DFT results

Q: What does r²SCAN give for a vanadium-on-molybdenum substitution in MoCoGa [F4̄3m] (1 in every 8 substituted) (remark: doubtful)?
A: The substitution energy E_sub is -0.19 eV.

Task: estimate the r2SCAN+SOC result for Al substituting for Ge (next to 4 Ge and 4 Hf) in HfAgGe2 [P4/nmm] (1 in 16) (remark: doubtful: it includes the strain energy of another functional's geometry).
Answer: substitution energy E_sub -0.04 eV

Q: What does PET-OMat-S (machine-learned potential) give for a sulfur-on-selenium substitution (S_{Se}) in TiSe [P6̄m2] (1 in every 18 substituted)?
A: The substitution energy E_sub is -0.57 eV.

Task: estimate the GGA-PBEsol result for a cadmium-on-magnesium substitution (Cd_{Mg}) in MgLaPd₄In₂ [R3̄m] (1 in every 4 substituted).
Answer: substitution energy E_sub 0.80 eV

Q: What does r2SCAN+SOC give for Si substituting for As (site 2 of 3) in In5AlN3As3 [Cm] (1 in 9) (remark: doubtful: it includes the strain energy of another functional's geometry)?
A: The substitution energy E_sub is 1.64 eV.

Task: estimate the PET-OMat-S (machine-learned potential) result for a chromium-on-tin substitution (Cr_{Sn}) in 4H-SnS₂ [P6₃mc] (1 in every 8 substituted) (remark: doubtful: it includes the strain energy of another functional's geometry).
Answer: substitution energy E_sub 0.04 eV

Q: What does BEEF-vdW give for a selenium-on-phosphorus substitution (Se_{P}) in CeRu₂P₂ [I4/mmm] (1 in every 10 substituted)?
A: The substitution energy E_sub is 1.41 eV.

Q: What does r²SCAN give for a cadmium-on-copper substitution (Cd_{Cu}) in BaCuBi [P6̄m2] (1 in every 8 substituted)?
A: The substitution energy E_sub is 0.07 eV.